At the DFT (PBEsol) level, rhombohedral CaMn3O6 [R3] shows an incompressibility of 146 GPa.
At the SevenNet-0 (machine-learned potential) level, trigonal Co2Ga2Ge [P-3m1] shows an incompressibility of 136 GPa.
According to HSE06 hybrid DFT, YInAl2N4 [I-4] has an incompressibility of 164 GPa.
At the DFT (PBEsol) level, trigonal BaMgAu2Ga2 [P-3m1] shows an incompressibility of 66 GPa.
At the DFT (PBEsol) level, tetragonal TaNbCo2SiGe [I-4] shows an incompressibility of 208 GPa.
At the HSE06 hybrid DFT level, SrCaHg2Sn2 [P3m1] shows an incompressibility of 44 GPa.
At the HSE06 hybrid DFT level, tetragonal YHfRuIr [I4/mmm] shows an incompressibility of 170 GPa.
According to PET-OMat-S+D3(BJ) (machine-learned potential), trigonal Ca2CdI6 [P-31m] has an incompressibility of 15 GPa.